Calculations on La4RhGe in #15 with DFT (r2SCAN) yield a closest La–Rh contact distance of 2.76 angstrom and a closest La–Ge contact distance of 3.19 angstrom.

With DFT (r2SCAN), we obtain for KLi3U4S12 in Im-3 a closest Li–S contact distance of 2.60 angstrom, a closest U–S contact distance of 2.61 angstrom and a closest K–S contact distance of 3.51 angstrom.

Calculations on C16H28N2O16S2 in P-1 with r2SCAN+rVV10 yield a closest H–O contact distance of 0.97 angstrom, a closest H–N contact distance of 1.03 angstrom, a closest C–H contact distance of 1.08 angstrom, a closest C–O contact distance of 1.24 angstrom, a NN C–C separation of 1.38 angstrom and a closest O–S contact distance of 1.46 angstrom.

With DFT (r2SCAN), we obtain for Ba2AlNbO6 in #225 a closest Al–O contact distance of 1.97 angstrom, a closest Nb–O contact distance of 2.01 angstrom and a closest Ba–O contact distance of 2.82 angstrom.

Calculations on Fe2Co3Pt3 in #47 with DFT (r2SCAN) yield a closest Co–Pt contact distance of 2.58 angstrom and a closest Fe–Co contact distance of 2.58 angstrom.

Calculations on NaTlSnF6 in P312 with DFT (r2SCAN) yield a closest Sn–F contact distance of 1.98 angstrom, a closest Na–F contact distance of 2.30 angstrom and a closest Tl–F contact distance of 2.80 angstrom.

With r2SCAN+U, we obtain for CoSb3(PO4)6 in P1 a closest P–O contact distance of 1.49 angstrom, a closest Co–O contact distance of 1.95 angstrom and a closest Sb–O contact distance of 1.95 angstrom.

With DFT (r2SCAN), we obtain for CaZn(AsO4)F in #15 a closest As–O contact distance of 1.70 angstrom, a closest Zn–F contact distance of 1.96 angstrom and a closest Ca–F contact distance of 2.23 angstrom.

Calculations on LiPdAl2 in Fm-3m with DFT (r2SCAN) yield a closest Li–Al contact distance of 2.63 angstrom and a closest Pd–Al contact distance of 2.63 angstrom.

With DFT (r2SCAN), we obtain for Sc2AuSi2 in C2/m a NN Si–Si separation of 2.33 angstrom, a closest Au–Si contact distance of 2.47 angstrom and a closest Sc–Si contact distance of 2.77 angstrom.

Calculations on Sr2Ir4GaSi3 in #115 with DFT (r2SCAN) yield a closest Ir–Si contact distance of 2.43 angstrom, a closest Ir–Ga contact distance of 2.49 angstrom and a closest Sr–Ir contact distance of 3.20 angstrom.

With DFT (r2SCAN), we obtain for Ti12InSn3 in #47 a NN Ti–Ti separation of 2.63 angstrom, a closest Ti–Sn contact distance of 2.94 angstrom and a closest Ti–In contact distance of 2.95 angstrom.

Calculations on InGeIrO6 in P-31c with DFT (r2SCAN) yield a closest Ge–O contact distance of 1.89 angstrom, a closest Ir–O contact distance of 1.96 angstrom and a closest In–O contact distance of 2.19 angstrom.

With DFT (r2SCAN), we obtain for LaRu2Al3 in Cmcm a closest Ru–Al contact distance of 2.48 angstrom and a closest La–Al contact distance of 3.10 angstrom.

With DFT (r2SCAN), we obtain for MgZr9In2 in P4/mmm a closest Zr–In contact distance of 3.15 angstrom, a NN Zr–Zr separation of 3.15 angstrom and a closest Mg–Zr contact distance of 3.16 angstrom.

With DFT (r2SCAN), we obtain for BaMnPtO6 in #149 a closest Mn–O contact distance of 1.87 angstrom, a closest Pt–O contact distance of 1.95 angstrom and a closest Ba–O contact distance of 2.67 angstrom.